crystal & space group & case & functional & remark & energy of substitution [eV] \\
\hline
Zr$_{3}$V$_{3}$C & Fd-3m & silicon dopant on a carbon site, on 1 of 4 sublattice sites & PBEsol & - & 1.78 \\
Nb$_{5}$CrCN$_{5}$ & Pm & antimony dopant on a niobium site (site 5 of 5), on 1 of 10 sublattice sites & MACE-MPA-0 (machine-learned potential) & not the ground state & 4.84 \\